Calculated properties

With r2SCAN, we obtain for the (101) surface of CaPdAs in Pnma a work function of 2.85 eV.
Calculations on the orthorhombic Hf$_{3}$CN$_{2}$(105) surface in Immm with r2SCAN yield a work function of 2.31 eV.
Calculations on the rhombohedral Ca$_{2}$Al$_{7}$(11$\bar{2}$0) surface in R$\bar{3}$m with r2SCAN yield a work function of 3.98 eV.
With r2SCAN, we obtain for the monoclinic Ir$_{8}$SiAs$_{23}$(010) surface in Pm a work function of 4.86 eV.
With r2SCAN, we obtain for the (100) surface of Y2MgNi2 in P4/mbm (no spin) a work function of 3.44 eV.
Calculations on the orthorhombic ThAs$_{2}$(101) surface in Pnma with r2SCAN yield a work function of 3.63 eV.
Calculations on the (310) surface of Ti2Be2Ga in P4/mbm with r2SCAN yield a work function of 4.40 eV.
With r2SCAN, we obtain for the (110) surface of TaRhP in Pnma a work function of 4.50 eV.